Simulation summary

Calculations on Ga substituting for In in ZrNi4In (F-43m) (1 in 4) with r²SCAN yield a substitution energy of -0.17 eV.

Calculations on Hf2ZrCrN4 (Pmmm) with HSE yield a formation energy of -1.50 eV per atom.

With r²SCAN, we obtain for a (110)-oriented ScZrRuCo surface (P4mm) (film thickness 9.0 Å) (remark: doubtful: it includes the strain energy of another functional's geometry) a surface energy of 2.13 J/m².

Calculations on Zr2Rh2In (P4/mbm) with optB88-vdW yield a density of states within about 0.2 eV of the Fermi level of 0.653 states/eV per atom.

Calculations on the O_i⁰ defect in Pt2Pd9Ag (P4/mmm) (24 atoms/cell) with HSE yield a density of states within about 0.4 eV of the Fermi level of 0.905 states/eV per atom.

With r²SCAN, we obtain for the V_Al⁰ defect in HfTaAl4 (F-43m) (24 atoms/cell) a density of states within about 0.4 eV of the Fermi level of 0.301 states/eV per atom.

Calculations on the Mo_Si defect in Mg2SiO4 (P-3m1) (site fraction 1/6) with PBEsol+U yield a net spin moment of the cell of 2.001 μB and a largest spin moment on one atom of 1.740 μB.

Calculations on TiTaCo2Al4 (P4mm) with HSE yield a density of states within about 0.4 eV of the Fermi level of 0.408 states/eV per atom, a shear modulus (Hill average) of 89.35 GPa, a Young's modulus (Hill average) of 221.7 GPa, an elastic constant C11 of 257.8 GPa, an elastic constant C12 of 120.8 GPa and an elastic constant C13 of 73.05 GPa.

With vdW-DF3-opt1, we obtain for a (100)-oriented Cu2GeSTe2 surface (Imm2) (film thickness 8.3 Å) (remark: doubtful: it includes the strain energy of another functional's geometry) a surface energy of 0.47 J/m².

With MS1, we obtain for Hf substituting for Pu in PuH3 (P63/mmc) (1 in 6) (remark: not the ground state; doubtful: it includes the strain energy of another functional's geometry) a substitution energy of 0.01 eV.

Calculations on AuZn5 (P21/m) with r²SCAN yield a shortest distance between two atoms of 2.600 Å.

With GGA-PBEsol, we obtain for Ga4AlBN4Bi2 (Cm) a formation energy of -0.01 eV per atom.

Calculations on a (110)-oriented Mn2CoSn surface (F-43m) (film thickness 8.4 Å) with GGA-PBEsol (remark: doubtful: the cells may be in different spin or electronic states, so their differences needn't come from the stated change) yield a surface energy of 1.88 J/m².

With GGA-PBEsol, we obtain for the (100) surface of BeHgS2 (Pmn21) (7.4 Å film) a surface energy of 0.30 J/m².

With optB86b-vdW, we obtain for a (100)-oriented RuSeTe surface (P21/c) (film thickness 12.3 Å) a calculated band gap of 0.55 eV.

With PET-OMAD-S (machine-learned potential), we obtain for Pb3SeTe2 (Pmmn) a volume of 31.8 Å³ per atom.